Calculated properties

With DFT (r2SCAN), we obtain for Mg4P6N12S [I-43m] an energy offset between the first and second valence bands of 0.00 eV.

With DFT (r2SCAN), we obtain for SrCa3La2Sb2O12 [P1] an energy offset between the first and second valence bands of 0.00 eV.

With DFT (r2SCAN), we obtain for monoclinic Cs2NaVO4 [P2_1/m] an energy offset between the first and second valence bands of 0.00 eV.

Calculations on rhombohedral K3Ca3IO8 [R-3m] with DFT (r2SCAN) yield an energy offset between the first and second valence bands of 0.00 eV.

Calculations on monoclinic Ag2HgSnSe2S2 [C2] with r²SCAN+rVV10 yield an energy offset between the first and second valence bands of 0.01 eV.

Calculations on monoclinic HgAsS2Br [P2_1/m] with r²SCAN+rVV10 yield an energy offset between the first and second valence bands of 0.09 eV.

Calculations on monoclinic Pb(SeO3)2 [P2_1/c] with DFT (r2SCAN) yield an energy offset between the first and second valence bands of 0.18 eV.

Calculations on monoclinic Ra2OIF [C2/m] with r²SCAN+rVV10 yield an energy offset between the first and second valence bands of 0.00 eV.

Calculations on CsLiMoO4 [P63] with DFT (r2SCAN) yield an energy offset between the first and second valence bands of 0.00 eV.

Calculations on orthorhombic CaZrO3 (calcium zirconium oxide) [Cmcm] with DFT (r2SCAN) yield an energy offset between the first and second valence bands of 0.00 eV.

Calculations on orthorhombic LuScO3 (lutetium scandium oxide) [Pnma] with DFT (r2SCAN) yield an energy offset between the first and second valence bands of 0.00 eV.

Calculations on Na2ZrTeS2 [C2/m] with DFT (r2SCAN) yield an energy offset between the first and second valence bands of 0.50 eV.